First-principles data

CeNiSi2 [Cmcm] by r2SCAN → occupation n_5d per Ce atom 2.6, occupied Ce 5d band centre relative to E_F -2.86 eV, occupation n_4f per Ce atom 1.1, occupied Ce 4f band centre relative to E_F -0.55 eV, occupation n_3d per Ni atom 8.8, occupied Ni 3d band centre relative to E_F -2.62 eV
Y2Fe3Ge4 [Cmce] by r2SCAN → occupation n_4d per Y atom 2.3, occupied Y 4d band centre relative to E_F -2.80 eV, occupation n_3d per Fe atom 6.7, occupied Fe 3d band centre relative to E_F -2.71 eV, occupation n_4s per Ge atom 1.4, occupied Ge 4s band centre relative to E_F -8.97 eV